First-principles data

rev-vdW-DF2 run on OH adsorbed on the Ir(111) surface with 1.9 preadsorbed EtCp ligands per nm², 1.61 nm² cell finished: shortest bond from adsorbate O to surface Ir = 2.02 Å, O-H bond length within the adsorbate = 0.98 Å